{"formula": "YZr5Ru6", "sg": "Cmmm, #65", "xc": "r2SCAN meta-GGA", "ħω_p [eV]": 4.71, "Fermi velocity v_F (rms) [×10⁵ m/s]": 7.75, "ρλ [×10⁻¹⁶ Ω m²]": 17.7, "minimum plasma frequency [eV]": 4.63, "maximum Drude plasma frequency [eV]": 4.82, "ρλ along the most favorable axis [×10⁻¹⁶ Ω m²]": 17.1}
{"formula": "Zr3Ga", "sg": "Pm-3n, #223", "xc": "r2SCAN meta-GGA", "ħω_p [eV]": 3.71, "Fermi velocity v_F (rms) [×10⁵ m/s]": 3.28, "ρλ [×10⁻¹⁶ Ω m²]": 13.8, "spin polarization of the current [%]": 8}
{"formula": "Nb12PtAu3", "sg": "Pmmm", "xc": "r2SCAN meta-GGA", "ħω_p [eV]": 2.71, "Fermi velocity v_F (rms) [×10⁵ m/s]": 1.81, "ρλ [×10⁻¹⁶ Ω m²]": 13.9, "minimum plasma frequency [eV]": 2.54, "maximum Drude plasma frequency [eV]": 2.79, "ρλ along the most favorable axis [×10⁻¹⁶ Ω m²]": 13.3}
{"formula": "SrCu3Au2", "sg": "P6/mmm, #191", "xc": "r2SCAN meta-GGA", "ħω_p [eV]": 5.97, "Fermi velocity v_F (rms) [×10⁵ m/s]": 8.34, "ρλ [×10⁻¹⁶ Ω m²]": 12.6, "minimum plasma frequency [eV]": 4.93, "maximum Drude plasma frequency [eV]": 7.64, "ρλ along the most favorable axis [×10⁻¹⁶ Ω m²]": 8.15}